Simulation summary

PBE+D3(BJ) gives SiO₂ [I4₁/amd, tetragonal] (remark: doubtful: it includes the strain energy of another functional's geometry) a ΔE relative to P3221 of 159.8 meV atom⁻¹.
r²SCAN predicts that Se [R3̄, rhombohedral] (remark: doubtful: it includes the strain energy of another functional's geometry) has a ΔE relative to P3221 of 22.77 meV atom⁻¹.